Computed values

We ran ωB97M-V//ωB97X-D3(BJ) on the gas-phase ligand exchange BCl3 + Si2H6 → BHCl2 + SiH3SiH2Cl (remark: not checked against measurements) and found that its reaction enthalpy at 298 K is -12.2 kJ/mol, its Gibbs energy of reaction at 100 °C and 1 bar is -21.7 kJ/mol, its Gibbs energy of reaction at 200 °C and 1 bar is -23.9 kJ/mol, its Gibbs energy of reaction at 300 °C and 1 bar is -26.1 kJ/mol and its Gibbs energy of reaction at 400 °C and 1 bar is -28.2 kJ/mol.
When the gas-phase reaction CF2CCHC(CF2)OH → CF2CCC(CF2)OH + H is calculated with ωB97M-V//PBE0-D3(BJ) (remark: not checked against measurements), the reaction enthalpy at 298 K is 380.2 kJ/mol.
When the homogeneous gas reaction VOCl3 + CH3OH → V(CH3O)(OH)Cl3 (addition route) is calculated with CCSD(T)//ωB97X-D3(BJ) (remark: not checked against measurements), the reaction enthalpy at 298 K is 53.5 kJ/mol.
When the gas-phase reaction C6H5NH2 + Si(OH)3(Si(OH)3) → SiH(OH)3 + Si(OH)3(NHC6H5) (second reactant: a molecular model of an oxygen vacancy, which is an Si-Si bond; surface modeled: silica) is calculated with PW6B95-D3(BJ)//ωB97X-D3(BJ) (remark: not checked against measurements), the reaction enthalpy at 298 K is -91.4 kJ/mol.